- clean (110) facet of W, reaction Ru(EtCp)2 → Ru(EtCp)* + EtCp* (Ru(EtCp)2 = bis(ethylcyclopentadienyl)ruthenium) at a full inhibitor layer of butanal (bound by butanal → C4H7O* + ½ H2; 4.0 per nm²), 1.48 nm² supercell: rev-vdW-DF2//r2SCAN+rVV10 (remark: not checked against measurements; from a constrained structure, not a true saddle; the inhibitors move aside, over an unknown barrier) saddle-point energy relative to the isolated reactants 5.27 eV, surface reaction barrier starting from the adsorbed state 5.84 eV, ΔE‡ shift of the TS level by the inhibitor (inhibited − uninhibited, best site on each) 8.16 eV
- methylated amorphous SiO$_{2}$ with 2.8 × 10¹⁴ Si-CH$_{3}$/cm² and 1.4 × 10¹⁴ OH/cm² (SiOCH model), reaction O-H* + MoCl5 → O-MoCl4* + HCl at a full inhibitor layer of acetic acid (bound by AcOH + OH* → C2H3O2* + H2O; 0.7 per nm²), 1.45 nm² supercell: optB88-vdW//r2SCAN+rVV10 (remark: not checked against measurements; one patch of a glass that a learned potential made; the slab may have a lower form) saddle-point energy relative to the isolated reactants 1.48 eV, surface reaction barrier starting from the adsorbed state 2.13 eV, ΔE‡ shift of the TS level by the inhibitor (inhibited − uninhibited, best site on each) 1.73 eV, reaction energy before product desorption, relative to the separated reactants -0.37 eV, reaction energy from the separated reactants to the separated products 0.02 eV
- a-Si$_{3}$N$_{4}$ surface bearing 4.3 NH$_{2}$ groups and 4.3 NH groups per nm², reaction [C2H3O2]* + HfCl4 → Cl* + [C2H3O2]HfCl3 at a full inhibitor layer of acetic acid (bound by AcOH + NH2* → C2H3O2* + NH3; 4.3 per nm²), less one molecule per cell,, 1.16 nm² supercell: optB88-vdW//r2SCAN+rVV10 (remark: not checked against measurements; its edge-sharing tetrahedra may be unusually reactive; one patch of a glass that a learned potential made; the slab has a lower form) saddle-point energy relative to the isolated reactants 0.25 eV, surface reaction barrier starting from the adsorbed state 2.31 eV, reaction energy before product desorption, relative to the separated reactants -1.25 eV, reaction energy from the separated reactants to the separated products 0.10 eV
- bare Ru(0001), reaction Ru(C6H6)(chd) → Ru(chd)* + C6H6* (Ru(C6H6)(chd) = (benzene)(1,3-cyclohexadiene)ruthenium) at a full inhibitor layer of acetic acid (bound by AcOH → C2H3O2* + ½ H2; 7.6 per nm²), 1.57 nm² cell: r2SCAN+rVV10 (remark: not checked against measurements; a structure isn't fully relaxed; a surface atom is drawn up, over an unknown barrier; the top may be a constrained point on the way into the layer) saddle-point energy relative to the isolated reactants 5.89 eV, ΔE‡ shift of the TS level by the inhibitor (inhibited − uninhibited, best site on each) 8.99 eV
- amorphous Al$_{2}$O$_{3}$ surface bearing 7.2 OH groups per nm², reaction [C4H9O3P]H* + MoOCl4 → [C4H9O3P]MoOCl3* + HCl at a full inhibitor layer of butylphosphonic acid (bound by BuPO3H2 + OH* → PC4H10O3* + H2O; 5.4 per nm²), 1.11 nm² supercell: optB88-vdW//r2SCAN+rVV10 (remark: not checked against measurements; from a constrained structure, not a true saddle; one patch of a glass that a learned potential made; the reference layer relaxed to a lower form; the slab has a lower form; the true top may be higher) saddle-point energy relative to the isolated reactants 0.65 eV, surface reaction barrier starting from the adsorbed state 1.33 eV